Calculated properties

Within r2SCAN meta-GGA, orthorhombic AuRh₂La₂(110) surface [Cmmm] (3.8 Å film) is found to have an avg. NN distance rNN of 2.612 Å, a distance between the top and bottom atomic planes of the slab of 2.192 Å and a shortest interatomic distance of 2.593 Å.
Within HSE06 hybrid DFT, rhombohedral Zn₂HgBeS₄(112̄0) surface [R3m] (9.4 Å film) is found to have an E_vac − E_VBM of 6.40 eV.
Within DFT (PBEsol), a slab cut parallel to the (100) plane of Au₂CaSi₂ (about 11 Å thick) is found to have a work function φ of 4.35 eV.
Within DFT (PBEsol), a neutral Zr vacancy in Mg2ZrRh [C2/m] (32-atom cell) is found to have a DOS within ~0.4 eV of EF of 0.606 states/eV per atom.
The (110) surface of TiMnPtAl [F-43m] (8.5 Å film) was studied in r2SCAN+rVV10 (remark: doubtful), where its magnetization M equals 0.50 μ_B/atom.
orthorhombic In₅AuPd₆(001) surface [Immm] (13.6 Å film) was studied in DFT (PBEsol), where its surface energy equals 0.99 J/m².
Within SOGGA, tetragonal InAuHf(110) surface [I4/mmm] (9.5 Å film) is found to have a work function φ of 4.35 eV.
As measured, GeO2 (P42/mnm) has a band gap of 4.68 eV (rutile). Within HSE06 hybrid DFT, rutile GeO₂ [P4₂/mnm] is found to have a computed largest gap near EF of 3.777 eV and a computed highest occupied to lowest unoccupied eigenvalue gap of 3.777 eV.
Within rVV10, a two-dimensional crystal of monoclinic MoZrTe₄ [Cm] (1 layer) is found to have a computed energy band gap of 0.00 eV.
cubic Co₇Hf₄Ge₆ [Im3̄m] was studied in AM05, where its DOS within ~0.4 eV of EF equals 0.523 states/eV per atom.
The (010) surface of B4P2AsSb [Cm] (8.4 Å film) was studied in BEEF-vdW, where its E_vac − E_CBM equals 5.02 eV.
Within DFT (PBEsol), a neutral nickel vacancy (10-fold site) in tetragonal AlNi₅As [P4/mmm] (28-atom cell) is found to have a DOS within ~0.4 eV of EF of 0.427 states/eV per atom.
Within r2SCAN+D3(BJ)-ATM, a neutral indium-on-arsenic antisite (site 5 of 5) in monoclinic ordered In₀.₈₇₅Ga₀.₁₂₅As₀.₈₇₅Sb₀.₁₂₅ [Cm] (32-atom cell, from the pure elements) (remark: doubtful: it includes the strain energy of another functional's geometry) is found to have a formation enthalpy of 2.17 eV.
The (100) surface of Ba2InO3F [P4/nmm] (4.2 Å film) was studied in HSE06 hybrid DFT, where its surface energy equals 0.65 J/m².
Within HSE06 hybrid DFT, a neutral He interstitial in BaCuO2 [P3121] (36-atom cell, from the pure elements) (remark: doubtful: it includes the strain energy of another functional's geometry) is found to have a formation enthalpy of 0.48 eV.
Within HSE12s+SOC, monoclinic InNiCoSb(001) surface [P2₁] (15.3 Å film) is found to have a work function φ of 4.12 eV.